Calculated properties

We ran PET-OMat-S (machine-learned potential) on the (001) surface plane of TaNb$_{2}$O$_{6}$ [P4$_{2}$/mnm, No. 136] (t$_{film}$ = 4.4 Å) and found that its surface energy σ is 1.34 J m-2.

When F-site O (site 3 of 4) in NaVF$_{4}$ [P2$_{1}$/c, No. 14] (1 in every 32 substituted) is calculated with PBEsol, the net μ$_{spin}$ per cell is 15 μ_B and the largest local magnetic moment (spin contribution) is 1.579 μ_B.

When the (11$\bar{2}$0) surface plane of Ga$_{3}$N$_{2}$P [P3m1, No. 156] (t$_{film}$ = 8.5 Å) is calculated with r2SCAN, the surface energy σ is 0.72 J m-2.

We ran HSE06 on Sn$_{3}$PbF$_{12}$ [P4/mmm, No. 123] and found that its ρ$_{calc}$ is 3.761 g cm⁻³ and its average nearest-neighbor distance is 2.021 Å.

When the (100) surface plane of Ba$_{2}$SrFeO$_{6}$ [I4/m, No. 87] (t$_{film}$ = 11.8 Å) is calculated with PBEsol, the surface energy σ is 0.89 J m-2.

We ran HSE06 on the (11$\bar{2}$0) surface plane of HfNb$_{2}$WN$_{4}$ [P$\bar{6}$m2, No. 187] (t$_{film}$ = 5.9 Å) and found that its calculated energy band gap is 0.00 eV.

We ran r2SCAN on the (101) surface of Ti5AlPb2 [I4/mcm] (6.9 Å film) and found that its density of electronic states g(E) within roughly 0.2 eV on either side of the Fermi level is 1.109 states/eV per atom.

When a slab model of the (311) surface of NiSi$_{2}$ (thickness ~15 Å, Sn replacing the outermost Si atoms) is calculated with HSE06, the calculated energy band gap is 0.00 eV.

When PtZn$_{3}$ [I4/mmm, No. 139] is calculated with HSE06, the density of electronic states g(E) within roughly 0.4 eV on either side of the Fermi level is 0.184 states/eV per atom.

We ran HISS on CsSiTe$_{3}$ [Cc, No. 9] and found that its calculated max. energy gap near E$_{F}$ is 2.172 eV and its calculated HOMO-LUMO gap is 2.172 eV.

We ran r2SCAN on Rh-site Ag (site 2 of 3) in La$_{2}$ScRh$_{4}$Si$_{3}$ [C222, No. 21] (1 in every 12 substituted) and found that its a-axis lattice constant is 5.910 Å, its unit-cell edge length b is 5.895 Å, its c lattice constant is 10.62 Å, its average distance from the dopant site to its 4 nearest neighbors is 2.555 Å and its change in cell volume per atom is 1.017 %.

We ran LDA on AgZnGaS$_{3}$ [Cm, No. 8] (remark: doubtful) and found that its hole effective mass (harmonic mean over directions) is 1.077 m_0.

When a neutral Cu self-interstitial in La$_{3}$CuAl$_{3}$Si$_{2}$ [P31m, No. 157] (supercell of 27 atoms) is calculated with r2SCAN, the density of electronic states g(E) within roughly 0.4 eV on either side of the Fermi level is 0.381 states/eV per atom.

We ran PBEsol on HfFe$_{2}$Al [Immm, No. 71] and found that its mean atomic volume is 13.2 Å³/atom.

We ran DSH on a neutral vacancy on the Al sublattice (site 1 of 3) in In$_{4}$GaAl$_{3}$P$_{8}$ [Pm, No. 6] (supercell of 32 atoms) and found that its calculated HOMO-LUMO gap is 0.000 eV.

We ran r2SCAN on Zr substituting for Hf in Mg2HfIn [P4/mmm] (1 in 8) and found that its substitution energy E$_{sub}$ is -0.52 eV.